Simulation summary

crystal & symmetry & case & theory & remark & result \\
\hline
Y-doped tetragonal (P42/nmc) Hf0.5Zr0.5O2 with Y on 6.25% of cation sites and compensating vacancies on 1.56% of O sites & - & in-plane cell vectors of the polar phase's (001) plane scaled by +2% biaxial strain, own orientation of lowest energy, one special quasi-random Hf15Zr15Y2O63 cell & r2SCAN+rVV10 & the tetragonal cell is distorted, and is tetragonal only on average & Y effective coordination number 6.7; mean bond length of yttrium atoms 2.272 Å; Hf effective coordination number 6.3; mean bond length of hafnium atoms 2.115 Å; Zr effective coordination number 6.4; mean bond length of zirconium atoms 2.129 Å \\
CHOH* dissociation to HCO* + H* at the (111) surface of molybdenum & - & - & harmonic transition-state theory on RPBE//rev-vdW-DF2 & - & decadic logarithm of the forward rate coefficient in s⁻¹ at 200 °C 10.4; decadic logarithm of the forward rate coefficient in s⁻¹ at 300 °C 10.9; decadic logarithm of the forward rate coefficient in s⁻¹ at 400 °C 11.3; log10 of the reverse rate constant in s⁻¹ at 300 °C, per site at unit coverages 2.0 \\
regular C–C bond in the near-interface region of SiO2-covered 4H-SiC polar surfaces (structural model 4) & - & 1.1 Å into the 4H-SiC from interface 1, the Si face, (0001), of 4H-SiC against SiO2, total charge +1, reaction: among the atoms of C-H-C, a step that breaks C-H and forms C-C and O-H & r2SCAN + harmonic transition-state theory & one path at one site in one model; a more direct path may be much lower; only H's modes are counted; no tunnelling; not checked against measurements & k_f,H/k_f,D at 125 °C 2.7; k_f,H/k_f,D at 400 °C 2.0 \\
gas-phase dissociative ionization e⁻ + ZrCpH3 → ZrH3⁺ + Cp + 2 e⁻ & - & - & PBE0-D3(BJ)//ωB97X-D3(BJ) & not checked against measurements & thermochemical reaction threshold ΔE(0 K) 12.08 eV \\
fully oxygen-covered TiN(111), with the O adatoms extending the N sublattice and a third of them carrying H & - & Br atom (bonded to Hf; accepting an H bond from O; one of 4 alike) of intact adsorbed HfBr4, adsorbate coverage of 1.08 per nm² & RPBE ΔSCF on r2SCAN+rVV10 geometries & its lab check passed, but had no case like this; an idealized termination & binding energy E_b of the bromine 3d5/2 level with respect to the Fermi energy after calibration to one experimental line 69.01 eV \\
clean W(110) & - & pentakis(dimethylamido)tantalum adsorbed on a full inhibitor layer of aniline (bound by aniline → C6H6N* + ½ H2; 2.0 per nm²), less one molecule per cell,, 1.48 nm² surface unit cell & optB88-vdW//r2SCAN+rVV10 & not checked against measurements & adsorption energy for molecular (undissociated) adsorption, negative if favourable -1.32 eV \\
gaseous WI5 & - & name: tungsten pentaiodide & binary-encounter-Bethe (BEB) theory on Hartree-Fock orbitals with an ωB97M-V threshold & not checked against measurements; its ionization threshold is unsure; Hartree-Fock's electronic state may differ from DFT's & maximum total ionisation cross section by electron impact 29.6 Å²; E(σ_max) for electron-impact ionization 55 eV \\
the reaction SiBr3I* → SiBr2I* + Br* on Si-terminated C54-TiSi2(111) & - & - & harmonic transition-state theory on optB88-vdW//rev-vdW-DF2 & the same calculation in rev-vdW-DF2 missed its lab check on barriers & decadic logarithm of the forward rate coefficient in s⁻¹ at 200 °C 9.1; decadic logarithm of the forward rate coefficient in s⁻¹ at 300 °C 9.7; decadic logarithm of the forward rate coefficient in s⁻¹ at 400 °C 10.1; log10 of the reverse rate constant in s⁻¹ at 300 °C, per site at unit coverages -0.1; log10 of the reactive sticking coefficient at 300 °C -2.3 \\
second transition state in the aqueous cleavage of the Si-H bond of Si(OSiH3)3-H (a cluster model of silicon's native oxide) by water & - & 3 further explicit waters, in pure water, associative path; at this point: Si-H breaks and H transfer & B3LYP-D4/C-PCM & - & Si(central)–H(leaving) bond length 1.725 Å; magnitude of the imaginary wavenumber 681 cm^-1 \\
gaseous Sn(NMe2) & - & name: (dimethylamido)tin & PBE0-D3(BJ)//ωB97X-D3(BJ) & not checked against measurements & vertical IP 6.36 eV; IP_ad 6.35 eV; electron affinity (vertical) 0.53 eV; adiabatic electron affinity 0.71 eV; vertical photodetachment energy of the anion 0.89 eV \\
N(CH3)2 adsorbed on CoSi(100) exposing both Co and Si atoms & - & - & optB88-vdW//rev-vdW-DF2 & the same calculation in rev-vdW-DF2 missed its lab check & ΔE_f (vs. CH4(g), NH3(g), H2(g)) 0.69 eV \\
gas-phase reaction BH2(CF3) → BH2 + CF3 & - & - & a collision-limit estimate on ωB97M-V//PBE0-D3(BJ) & not checked against measurements & maximum possible log10 k∞ at 200 °C, k∞ in s⁻¹ -30.5; maximum possible log10 k∞ at 300 °C, k∞ in s⁻¹ -22.1; maximum possible log10 k∞ at 400 °C, k∞ in s⁻¹ -16.2 \\
intermediate in the aqueous cleavage of the Si-B bond of Si(OH)3-BH3⁻ (a cluster model of boron-doped silicon) by HF & - & 3 further explicit waters, etchant at 1 mol/L, direct path with no adduct; at this point: with the bond whole & B3LYP-D4/C-PCM & - & Si(central)–B(leaving) bond length 2.158 Å \\
zinc-blende SZn & No. 216 & Na-H pair (Na_Zn–H_i), charge 0, C3v symmetry, local vibrational mode: the 2nd highest of 8, a bend or wag of H across its bond to S, 2-fold degenerate & HSE06 at r2SCAN's lattice & - & harmonic frequency calculated in the 64-atom host supercell with one k-point 517 cm^-1 \\
Hf2Zn & No. 139 & - & RPBE//rev-vdW-DF2 & not checked against measurements & Δ_fH at T = 298 K within the harmonic approximation -0.171 eV/atom \\
TiF2* + H* → TiF* + HF* on γ-TiAl(110) (Al termination) & - & - & r2SCAN+rVV10//rev-vdW-DF2 & this method puts whole depositions too far uphill; the energy of spin polarization is rev-vdW-DF2's; the slab's lower magnetic state isn't used & energy of reaction with all species adsorbed separately 2.85 eV \\
gaseous BeF & - & name: beryllium monofluoride & ωB97M-V//ωB97X-D3(BJ) & - & Be 2s weight in the hole orbital created by vertical ionization 82 %; hole-orbital weight outside the occupied free-atom shells (vertical ionization) 14 %; RMS radius of the vertically ionized orbital 1.4 Å \\
Pca2_1 HfO2:(Al,Ti) with 6.25% Al and 3.12% Ti on the cation sublattice and 1.56% charge-compensating V_O on the O sublattice & - & 0 GPa, Hf29Al2TiO63 quasirandom supercell, single configuration & r2SCAN+rVV10 & - & Al effective coordination number 5.1; mean bond length of aluminum atoms 1.913 Å; Hf effective coordination number 6.6; mean bond length of hafnium atoms 2.122 Å; Ti effective coordination number 5.5; mean bond length of titanium atoms 1.951 Å \\
CH3CH2CH3 on the Si-terminated (111) surface of CoSi2 & - & - & detailed balance with unit sticking on rev-vdW-DF2 & this method missed its lab check on binding energies & log10 k_des(200 °C) in s⁻¹ 12.5; log10 k_des(300 °C) in s⁻¹ 12.8; log10 k_des(400 °C) in s⁻¹ 13.1 \\
amorphous In-Ga oxide (In:Ga = 3:1) & - & O atom (bonded to 3 In; 3.46 Å from the defect) at an O vacancy (charge +2; the missing O was bonded to 3 In; nearest metals In at 2.3 Å, In at 2.4 Å, In at 2.5 Å, In at 2.8 Å and Ga at 3.7 Å) & r2SCAN & not checked against measurements; a learned potential made the glass; without the cell's charged background, about 0.2 eV higher per unit of positive charge; with the core hole its sign may differ & O 1s BE shift (initial state only) vs. mean O BE of the defect-free film -0.23 eV; O 1s binding energy shift without final-state effects, relative to the same atom in the absence of the defect 0.19 eV \\
amorphous SiO2 with 4.1 OH groups/nm² & - & Si atom (in ClHSi; bonded to H and Cl, and to 2 O of the surface) of the adsorbed product of the step O-H* + O-SiHCl2* → (O)2SiHCl* + HCl (earlier: SiHCl3 binds at O-H and loses Cl as HCl), adsorbate coverage of 0.69 per nm² & r2SCAN+rVV10 & one small patch, and a learned potential made the glass; the surface is metastable, as it has a lower form; the product may have lower forms & Si-H bond distance 1.46 Å; Si-Cl bond distance 2.02 Å; shortest Si–O_surf bond distance 1.62 Å; d_max(Si–O_surf) 1.64 Å; height relative to the topmost heavy atom of the surface before adsorption 0.2 Å \\
chlorine-terminated m-HfO2(-111) with a Cl surface density of 9.2 nm⁻² & - & reaction Hf* + 4 Cl* + 3 H(Me2amd)(g) → Hf vacancy + HfCl(Me2amd)3(g) + 3 HCl(g) (Me2amd = N,N'-dimethylacetamidinate) at a top Hf atom (originally bonded to 4 O and 3 Cl), surface unit cell of 1.31 nm² & rev-vdW-DF2//r2SCAN+rVV10 & r2SCAN+rVV10 missed its lab check on which materials etch; includes the strain of a crowded layer; may include a rearrangement of the surface & ΔE_rxn per atom removed (overall reaction) 1.28 eV \\
clean Cu2O(111) & - & reaction Cu(acac)* + H* (on O) → Cu vacancy holding 1 H + Cu(acac)(g) at a top Cu atom (originally bonded to 1 O), surface unit cell of 1.24 nm² & r2SCAN+rVV10 & not checked against measurements; its electronic state is in doubt & desorption energy (E_des) of the etch product 3.18 eV \\
adsorbate-free Mo(110) against non-crystalline Si3N4 with 4.3 NH2 and 4.3 NH per square nanometre & - & initial uptake of MoCl5 after the inhibitor 1-hexyne (100 Pa; a layer with a one-molecule gap in each cell wherever it stays), precursor partial pressure 10 Pa & transition-state theory on r2SCAN+rVV10 (no better than guessing on published processes) & this method missed its lab check on sticking probabilities; first steps on ideal surfaces, not a film's selectivity; one patch of a glass that a learned potential made; the slab has a lower form; this approach missed its lab check on selectivity; uptake on Mo(110) is rough; uptake on Si3N4 may be too high & base-10 logarithm of the uptake rate on Mo(110) relative to Si3N4 at 250 °C 0.0 \\
V_O defect in amorphous In-Ga-Zn oxide, In/Ga/Zn = 2/3/1 & - & 174-atom model no. 2 & HSE06 (relaxed in HSE06) & a learned potential made the glass; not checked against measurements; the RPA puts such levels lower in energy & depth of the thermodynamic transition level ε(+2/0) below the CBM, using the most stable site for each charge -0.21 eV \\
B-Nb2O5 & No. 15 & interstitial Cu (Cu_i) & r2SCAN & - & nearest-neighbour distance d_NN of Cu (neighbour: O), charge +5 1.85 Å; nearest-neighbour distance d_NN of Cu (neighbour: O), charge +4 1.84 Å; nearest-neighbour distance d_NN of Cu (neighbour: O), charge +3 1.91 Å; nearest-neighbour distance d_NN of Cu (neighbour: O), charge +2 1.89 Å; nearest-neighbour distance d_NN of Cu (neighbour: O), charge +1 1.88 Å \\
non-crystalline HfAl2O5 & - & one He atom, at rest in the lowest-energy site of one cell, centered 2.35 Å from the nearest atom of the pristine glass, shortest contact He–O 2.44 Å & r2SCAN+rVV10 & a learned potential made the glass & QTAIM charge of He -0.03 e; displacement of the most displaced atom of the amorphous host 0.10 Å; energy cost of deforming the glass 0.03 eV \\
layer of atomic O on the Al/Co-terminated CoAl(110) surface & - & 10.3 at./nm² of O & rev-vdW-DF2 & this method missed its lab check on pure metals; magnetic, but relaxed without spin & mean adsorption energy per O atom (O taken from gaseous H2O minus H2, negative if exothermic) -0.94 eV \\
interstitially dissolved O in the subsurface region of NiAl(110) terminated by Al and Ni & - & least strongly bound atom of the O adlayer (5.7 nm⁻², 4 per cell), lowest-energy site at a depth of 2.15 to 4.3 Å, other adatoms remaining on the surface & BEEF-vdW on rescaled rev-vdW-DF2 geometries & the same calculation in rev-vdW-DF2 missed its lab check on pure metals; reference state: metastable, as a structure with another adatom moved lies lower & E − E(O on surface) 2.36 eV \\
dissociation of adsorbed AlHI into AlH* and I* on Al-terminated Al3Ti(110) & - & - & harmonic transition-state theory on optB88-vdW//rev-vdW-DF2 & the same calculation in rev-vdW-DF2 missed its lab check on barriers & decadic logarithm of the forward rate coefficient in s⁻¹ at 200 °C 11.7; decadic logarithm of the forward rate coefficient in s⁻¹ at 300 °C 11.9; decadic logarithm of the forward rate coefficient in s⁻¹ at 400 °C 12.1; log10 of the reverse rate constant in s⁻¹ at 300 °C, per site at unit coverages 12.5 \\
LaF3 bulk phase & P-3c1 & etch reaction LaF3(s) + 2 CH4(g) → LaF(CH3)2(g) + 2 HF(g) & r2SCAN+rVV10 & - & ΔE_rxn per atom removed (overall reaction) 10.31 eV \\
dissociative electron attachment to gas-phase Ni(O)H yielding NiH⁻ + O & - & - & r2SCAN-D4//ωB97X-D3(BJ) & not checked against measurements; a ground state's spin is unsure & thermochemical reaction threshold ΔE(0 K) 2.93 eV \\